Computed values

formula; system; functional; smallest eigenvalue of the on-site force-constant matrix of As [eV/Å²]; intermediate principal value of the onsite force-constant tensor Φ_ii of the arsenic atom [eV/Å²]; As self-force constant along the stiffest principal axis [eV/Å²]
beta-SiC; Asᵢ defect, net charge +5 e; DFT (PBEsol); 26.8; 26.8; 28.4